DFT results

crystal  symmetry  case  theory  remark  result  experimental value
GeBiSbTe4  R3m  sheet, 2-layer slab  r2SCAN+rVV10  doubtful: so small a gap may close between the k-points  calculated band gap 0.08 eV  bulk GeBiSbTe4 (trigonal, R-3m): band gap = 0.2 eV
TiVSi4  F222  (110) face, 6.1 Å thick film  PBE  -  surface energy 2.32 J/m²  -
HfWO4  P4/mmm  neutral interstitial copper atom (Cu_i), 24-atom cell, chemical potentials of the pure elements  PBE  -  formation energy 4.84 eV  -
Ge6SiC3  Cm  -  LDA  -  density 5.541 g/cm³; mean distance to the nearest neighbour 2.047 Å; lattice constant a 17.98 Å; lattice constant b 3.458 Å; lattice constant c 5.012 Å; β of the conventional cell 106.0 °  -
O3-NaTiO2  R-3m  -  LDA  -  density of states within about 0.4 eV of the Fermi level 0.500 states/eV per atom  -
BiSbSeTe2  R3m  -  PET-OMat-S+D3(BJ) (machine-learned potential)  -  shear modulus (Hill average) 22.04 GPa; Young's modulus (Hill average) 56.62 GPa; elastic constant C11 82.02 GPa; elastic constant C12 25.85 GPa; elastic constant C13 33.03 GPa; elastic constant C33 52.43 GPa  -
Fe2PtNi9  P-3m1  -  PBE  -  density of states within about 0.4 eV of the Fermi level 1.066 states/eV per atom; spin polarisation near the Fermi level -56.87 %; shear modulus (Hill average) 92.90 GPa; Young's modulus (Hill average) 241.3 GPa; elastic constant C11 349.1 GPa; elastic constant C12 136.1 GPa  -
TiGeSi  C2/c  (001) surface, 8.7 Å film  PBEsol  -  density of states within about 0.2 eV of the Fermi level 0.765 states/eV per atom  -
Cd5HgS6  Pm  -  WC  doubtful: it includes the strain energy of another functional's geometry  formation energy -0.56 eV per atom  -
Al2B3N5  R3m  neutral missing boron atom (v_B) (site 3 of 3), cell size N_atoms = 40  rSCAN  -  largest spin moment on one atom 0.597 μB  -
Al5SbP2As2  P1  -  PBEsol  -  calculated band gap 1.14 eV  -
wurtzite GaN  P63mc  (10-10) surface, 11.2 Å film  HSE06@PBE  -  calculated band gap 2.64 eV  bulk GaN (2H, P63mc): band gap = 3.44 eV (direct)